DFT-HSE06 predicts that B-site C complexed with N-site O in cubic BN (charge -1, spin 1/2, about Cs symmetry, nucleus: B with 4 N at 1.52 to 1.59 Å, 2.11 Å from the atom with the most spin, mean of 2 alike) (remark: in a test radical the isotropic part was over 25% off the all-electron value) has an isotropic ¹¹B hyperfine coupling a of 10.9 MHz and an axial ¹¹B hyperfine coupling b (A∥ = a + 2b) of 1.07 MHz.
LAK on r2SCAN geometries gives an O atom (bonded to 3 In at 2.10 to 2.14 Å) in amorphous In-Ga mixed oxide with a molar In-to-Ga ratio of 1:1 (defect-free, quenched sample 7) (remark: such values missed their lab check; a learned potential made the glass) a quadrupole coupling C_Q of ¹⁷O of 4.89 MHz.
r2SCAN+rVV10 gives a near-interface Si dangling bond with three C back-bonds at SiO₂/4H-SiC(11̄00) (0.2 Å into the 4H-SiC from interface 1, total charge 0, reaction: Si• + HF → Si-F + H) (remark: one path at one site in one model; not checked against measurements) a reaction energy from separated reactants to separated products of -0.65 eV.
DFT-PBEsol gives an isolated Pt adatom on Cu(110) under 1.5% biaxial tensile strain (remark: not checked against measurements) a hopping diffusion barrier in the easiest direction of 0.510 eV, a hopping diffusion barrier in the second easiest direction of 2.054 eV and a barrier for exchange with a surface atom of 0.370 eV.
RPBE//rev-vdW-DF2 predicts that adsorbed Co(CO)₃(NO) on CoAl(110) (mixed Al/Co termination, CO precoverage 4.4 nm⁻²) (0.91 nm² cell) (remark: the same calculation in rev-vdW-DF2 missed its lab check on clean surfaces) has an adsorption energy (negative if bound) of -0.53 eV.
HSE06 at r2SCAN's lattice gives N-site O complexed with N-site O in wurtzite AlN (charge -2, C1 symmetry) a bond length O-Al (the shortest at the defect) of 1.722 Å and a mean distance from O to 2 Al neighbours (for the defect's O with the longer distance to its nearest Al) of 1.767 Å.
r2SCAN molecular dynamics gives the Hf PKA in HfO₂ (monoclinic baddeleyite structure, axes a < b < c, β = 99°, bonded to 7 O, 192-atom cell at 0 K, kicked along [-1 0.71 -0.52], 22° from pointing at a bonded neighbour, on a line that passes 0.8 Å from the O atom 4.9 Å ahead) a farthest excursion of the struck atom (after a recoil of 11.9 eV) of 1.28 Å, a farthest excursion of the struck atom (after a recoil of 17.2 eV) of 1.68 Å, a farthest excursion of the struck atom (after a recoil of 20.6 eV) of 1.96 Å, a farthest excursion of the struck atom (after a recoil of 24.8 eV) of 2.24 Å, a farthest excursion of the struck atom (after a recoil of 29.7 eV) of 2.54 Å and a farthest excursion of the struck atom (after a recoil of 32.6 eV) of 2.70 Å.
HSE06 ΔSCF on r2SCAN+rVV10 geometries gives a C atom (bonded to O and 2 C; one of 2 alike) of intact adsorbed acetylacetone (enol) on dried amorphous SiO₂ substrate with exposed, strained silicon sites and 1.4 × 10¹⁴ free OH groups per cm² (coverage 0.69 per nm²) (remark: not checked against measurements; one small patch, and a learned potential made the glass; the surface is metastable, as it has a lower form; at best metastable, as a reacted form is lower; less sure, as electrons probably drifted into a level that the hole pulls down) a core-level C 1s binding-energy shift (relative to C bonded to O and 2 C in gaseous Hacac, C-O 1.25 Å, C-C 1.43 to 1.50 Å) of 0.99 eV.
PBE0-D3(BJ)//ωB97X-D3(BJ) gives the gas-phase insertion NbH3Cp2 + SiCl2 → NbH2(SiHCl2)Cp2 (remark: the same calculation in ωB97M-V missed its lab check on transition metals' reaction enthalpies) a reaction enthalpy at 298 K of -240.6 kJ/mol.
a collision-limit estimate on ωB97M-V//PBE0-D3(BJ) predicts that the gas-phase reaction In(NMe2)(OiPr)2 → In(OiPr)2 + NMe2 (remark: not checked against measurements) has a log10 of an upper bound on the high-pressure rate constant in s⁻¹ (300 °C) of -1.1 and a log10 of an upper bound on the high-pressure rate constant in s⁻¹ (400 °C) of 2.0.
DD-PBE0 on HSE06 geometries gives Ga-site Mo in beta-Ga₂O₃ in C2/m, No. 12 (charge 0, spin 3/2, on the Ga site with 6 O at a mean 2.00 Å, about Cs symmetry) a net spin on all the Ga atoms of 0.06 electrons, a net spin on all the Mo atoms of 2.46 electrons and a net spin on all the O atoms of 0.48 electrons.
rev-vdW-DF2 gives gaseous LaC14H19O, the monomer of La2(OtBu)2(C5H5)4 (from the crystal with space group P21/c, 2 formula units per primitive cell, hypothetical packing copied from the Er analogue) a dipole moment of 1.58 D.